Computed values

* Hg₃BeTe₄ (#121): HSE calculated min. direct gap 0.87 eV
* Ag₂MnSiSe₄ (#7): HSE calculated min. direct gap 2.32 eV, calculated band gap in the presence of spin-orbit coupling 2.23 eV
* arsenopyrite-type FeSbS: HSE calculated min. direct gap 1.70 eV, calculated band gap in the presence of spin-orbit coupling 1.33 eV
* Bi₅Ru₂O₁₂ (#12): r²SCAN calculated min. direct gap 0.78 eV
* AlTiTaO₆ (#102): HSE calculated min. direct gap 3.67 eV
* ZnIn₂GeN₄ (#121): HSE calculated min. direct gap 1.54 eV, calculated band gap in the presence of spin-orbit coupling 1.53 eV
* Mn₃GeO₆ (#146): HSE calculated min. direct gap 2.78 eV, volumetric mass density 5.37 g/cm³, E_hull (compound itself excluded from the hull) 57 meV per atom
* InNbO₃ (#160): HSE calculated min. direct gap 1.51 eV, calculated band gap in the presence of spin-orbit coupling 1.26 eV
* SnAs₂S₆ (#146): HSE calculated min. direct gap 2.15 eV
* KYMnWO₆ (#4): HSE calculated min. direct gap 3.48 eV, calculated band gap in the presence of spin-orbit coupling 3.30 eV
* BaV₃O₈ (#8): r²SCAN calculated min. direct gap 0.76 eV, calculated band gap in the presence of spin-orbit coupling 0.47 eV
* Ca₂TiO₄ (#139): HSE calculated min. direct gap 3.76 eV